DFT results

| Formula | Space group | Method | Result |
|---|---|---|---|
| Ag$_{2}$AlInO$_{4}$ | No. 12 | r²SCAN | mean distance from Al to its 6 nearest neighbours 1.957 Å; mean distance from In to its 6 nearest neighbours 2.155 Å |
| ordered Ga$_{0.25}$Al$_{0.75}$N | No. 12 | HSE | mean distance from Al to its 6 nearest neighbours 2.029 Å |
| ScInAlGaN$_{4}$ | No. 8 | HSE | mean distance from Al to its 6 nearest neighbours 2.114 Å; mean distance from Ga to its 6 nearest neighbours 2.182 Å |
| ordered Al$_{0.5}$In$_{0.5}$F$_{2}$ | No. 15 | r²SCAN | mean distance from Al to its 6 nearest neighbours 1.815 Å |